First-principles data

When Li substituting for Mo in 2H-MoS2 (P63/mmc) (1 in 8) is calculated with DFT (LDA) (remark: doubtful), the substitutional energy is 4.61 eV.
We ran PET-OMat-S (machine-learned potential) on Si substituting for C in Ti3AlC (Cmcm) (1 in 6) and found that its substitutional energy is 2.41 eV.